Calculated properties

formula  symmetry  theory  result
Zr6CO2  P-31m  DFT-PBEsol  elastic constant C33 288.1 GPa; elastic constant C44 59.76 GPa; Poisson's ratio (Hill average) 0.319; longitudinal speed of sound in a polycrystal 6.193 km/s; transverse speed of sound in a polycrystal 3.193 km/s; elastic Debye temperature 424.2 K
Pt2RhMg3  P-3m1, #164  DFT-PBEsol  elastic constant C33 253.5 GPa; elastic constant C44 58.06 GPa; Poisson's ratio (Hill average) 0.290; longitudinal speed of sound in a polycrystal 4.604 km/s; transverse speed of sound in a polycrystal 2.504 km/s; elastic Debye temperature 337.4 K
silver(II) oxide  P42/mmc, #131  DFT-r2SCAN  elastic constant C33 225.5 GPa; elastic constant C44 3.38 GPa; Poisson's ratio (Hill average) 0.467
ZnCdSiGeAs4  I-4, #82  DFT-r2SCAN  elastic constant C33 98.38 GPa; elastic constant C44 50.75 GPa; energy of mixing from CdZnSi2As4 and CdZnGe2As4 in the I-4 structure 1.959 meV/atom; Poisson's ratio (Hill average) 0.264; longitudinal speed of sound in a polycrystal 4.814 km/s; transverse speed of sound in a polycrystal 2.727 km/s